Calculated properties

trigonal Ga3As2Sb [P3m1], (11-20) face, d_slab = 4.2 Å by DFT-PBE → average nearest-neighbor distance 2.481 angstrom, extent of the slab's atomic coordinates along the surface normal 2.976 angstrom, minimum distance between any two atoms 2.444 angstrom
rock-salt AlAs [Fm-3m], (001) surface, 10.5 Å film by DFT-PBEsol → average nearest-neighbor distance 2.560 angstrom, extent of the slab's atomic coordinates along the surface normal 8.229 angstrom, minimum distance between any two atoms 2.540 angstrom
hexagonal HfSe [P-6m2], (11-20) face, d_slab = 7.0 Å by DFT-r2SCAN → average nearest-neighbor distance 2.634 angstrom, extent of the slab's atomic coordinates along the surface normal 5.810 angstrom, minimum distance between any two atoms 2.597 angstrom
orthorhombic Ga5As4Sb [Imm2], (0 1 0) face, d_slab = 10.2 Å by DFT-PBEsol → average nearest-neighbor distance 2.475 angstrom, extent of the slab's atomic coordinates along the surface normal 8.726 angstrom, minimum distance between any two atoms 2.447 angstrom
trigonal CdZn3O4 [P3m1], (11-20) face, d_slab = 6.6 Å by DFT-PBEsol → average nearest-neighbor distance 1.928 angstrom, extent of the slab's atomic coordinates along the surface normal 5.511 angstrom, minimum distance between any two atoms 1.853 angstrom
monoclinic WMo2S6 [Cm], isolated sheet, 2 layers thick by PBE+D3(BJ) → average nearest-neighbor distance 2.402 angstrom, thickness t measured between outermost atomic centres 9.181 angstrom, mean interlayer d-spacing 6.038 angstrom
orthorhombic HZO (HfZrO4) [Pmmn], (0 1 0) face, d_slab = 5.3 Å by DFT (LDA) → average nearest-neighbor distance 2.070 angstrom, extent of the slab's atomic coordinates along the surface normal 3.628 angstrom, minimum distance between any two atoms 2.016 angstrom
Mo3Se5S, sheet by DFT-PBE → average nearest-neighbor distance 2.483 angstrom, thickness t measured between outermost atomic centres 3.389 angstrom, a 5.708 angstrom, mean bond length at the Se site for 3-fold coordination 2.542 angstrom, mean bond length at the S site for 3-fold coordination 2.410 angstrom
MgMn2Ir [Ama2], (100) surface, 9.0 Å film by DFT-PBE (remark: not the ground state) → average nearest-neighbor distance 2.650 angstrom, extent of the slab's atomic coordinates along the surface normal 7.278 angstrom, minimum distance between any two atoms 2.562 angstrom
FeRh2Ni [P-6m2], (11-20) surface, 6.5 Å film by DFT-PBEsol (remark: doubtful) → average nearest-neighbor distance 2.397 angstrom, extent of the slab's atomic coordinates along the surface normal 5.153 angstrom, minimum distance between any two atoms 2.283 angstrom
trigonal Cu2InScO4 [P-3m1], (11-20) face, d_slab = 6.5 Å by DFT-r2SCAN → average nearest-neighbor distance 1.875 angstrom, extent of the slab's atomic coordinates along the surface normal 5.019 angstrom, minimum distance between any two atoms 1.811 angstrom
rhombohedral GaAl4P5 [R3m], (11-20) face, d_slab = 3.9 Å by DFT-PBEsol → average nearest-neighbor distance 2.291 angstrom, extent of the slab's atomic coordinates along the surface normal 2.327 angstrom, minimum distance between any two atoms 2.282 angstrom
hexagonal close-packed zinc, (10-10) face, d_slab = 11.5 Å by DFT-PBE → average nearest-neighbor distance 2.656 angstrom, extent of the slab's atomic coordinates along the surface normal 9.708 angstrom, minimum distance between any two atoms 2.656 angstrom
rhodium (Rh), slab model of the (111) surface, t ≈ 9 Å, outermost Rh atoms replaced with Cu by DFT-PBE → average nearest-neighbor distance 2.630 angstrom, thickness t measured between outermost atomic centres 6.406 angstrom, nearest-neighbour distance from a substitution site to the rest of the slab 2.630 angstrom
trigonal TiWN [P3m1], (11-20) face, d_slab = 6.0 Å by DFT-PBE → average nearest-neighbor distance 2.016 angstrom, extent of the slab's atomic coordinates along the surface normal 4.405 angstrom, minimum distance between any two atoms 1.984 angstrom
Cd2Zn2S3Te [P3m1], (11-20) surface, 10.1 Å film by DFT-PBEsol → average nearest-neighbor distance 2.393 angstrom, extent of the slab's atomic coordinates along the surface normal 9.484 angstrom, minimum distance between any two atoms 2.239 angstrom